Computed values

When InScO3 in P63/mmc (+1.5% biaxial strain in the (0001) plane, other dimensions held) is calculated with MACE-MPA-0 (machine-learned potential), the energy relative to the unstrained structure is 6.610 meV atom⁻¹ and the average in-plane normal stress (+ tensile, − compressive) is 5.162 GPa.
We ran GGA-PBE on Cs$_2$AgGaCl$_6$ in #164 (uniaxial strain ε = +0.8% along [0001]) and found that its energy relative to the unstrained structure is 0.082 meV atom⁻¹ and its longitudinal stress in uniaxial tension (+) or compression (−) is 0.233 GPa.
We ran GFN1-xTB (tight binding) on GaN ((0001) plane strained biaxially by -1%) and found that its energy relative to the unstrained structure is 1.775 meV atom⁻¹ and its average in-plane normal stress (+ tensile, − compressive) is -2.224 GPa.
When Sc$_3$RuC$_4$ in #71 ((001) plane strained biaxially by -3%) is calculated with GGA-PBEsol (remark: doubtful), the energy relative to the unstrained structure is 28.68 meV atom⁻¹.
When Fe$_6$PtPd$_5$ in #123 ([100] axis strained by -2.4%, remaining dimensions unchanged) is calculated with EAM (force field), the energy relative to the unstrained structure is 6.976 meV atom⁻¹ and the longitudinal stress in uniaxial tension (+) or compression (−) is -7.226 GPa.
When ordered Ta$_{2.5}$Nb$_{2.5}$Ge$_3$ in #8 ([010]–[100] shear strain: +1.2%) is calculated with PET-OMat-S (machine-learned potential), the energy relative to the unstrained structure is 0.980 meV atom⁻¹ and the shear stress component is 1.548 GPa.
When AlCu in #187 (uniaxial strain ε = +1% along [1$\bar{1}$00]) is calculated with PET-MAD-S 1.6 (machine-learned potential), the energy relative to the unstrained structure is 0.484 meV atom⁻¹ and the longitudinal stress in uniaxial tension (+) or compression (−) is 1.229 GPa.
We ran MACE-MPA-0 (machine-learned potential) on TaVCSi in #160 ((0001) biaxial strain, ε$_∥$ = +2.25%, ε$_⊥$ = 0) and found that its energy relative to the unstrained structure is 16.10 meV atom⁻¹ and its average in-plane normal stress (+ tensile, − compressive) is 8.524 GPa.
We ran vdW-DF2 on cubic BaSnO$_3$ (uniaxial strain ε = +1% along [111]) and found that its energy relative to the unstrained structure is 0.911 meV atom⁻¹ and its longitudinal stress in uniaxial tension (+) or compression (−) is 1.844 GPa.
When SnBi$_2$Se$_2$S in #44 ([010] axis strained by +1%, remaining dimensions unchanged) is calculated with PET-OMat-S (machine-learned potential), the energy relative to the unstrained structure is 1.123 meV atom⁻¹ and the longitudinal stress in uniaxial tension (+) or compression (−) is 1.314 GPa.
We ran EAM (force field) on Cu$_7$Al in #166 ((11$\bar{2}$0) plane strained biaxially by -1.6%) and found that its energy relative to the unstrained structure is 4.925 meV atom⁻¹ and its average in-plane normal stress (+ tensile, − compressive) is -4.094 GPa.
When In3Al2As5 in Cm (-1.5% biaxial strain in the (100) plane) is calculated with MACE-MPA-0+D3(BJ) (machine-learned potential), the energy relative to the unstrained structure is 3.880 meV atom⁻¹ and the average in-plane normal stress (+ tensile, − compressive) is -1.613 GPa.
When CrVO$_4$ in #65 ([001] axis strained by -3%, remaining dimensions unchanged) is calculated with SevenNet-l3i5 (machine-learned potential), the energy relative to the unstrained structure is 10.87 meV atom⁻¹ and the longitudinal stress in uniaxial tension (+) or compression (−) is -11.88 GPa.
We ran non-SCC DFTB (tight binding) on ideal β-cristobalite SiO$_2$ (uniaxial strain ε = -1.2% along [111]) and found that its energy relative to the unstrained structure is 1.547 meV atom⁻¹ and its longitudinal stress in uniaxial tension (+) or compression (−) is -2.539 GPa.
When W3MoS4Se4 in Cm (+1.5% shear strain between [001] and [010]) is calculated with PBE+D3(BJ), the energy relative to the unstrained structure is 1.145 meV atom⁻¹ and the shear stress component is 1.315 GPa.
We ran rev-vdW-DF2 on a nanosheet of CaH$_4$ZnO$_4$ (biaxially strained in plane by -1%) and found that its energy relative to the unstrained structure is 0.900 meV atom⁻¹ and its mean in-plane stress (σ$_{xx}$ + σ$_{yy}$)/2 (negative in compression) is -0.729 N/m.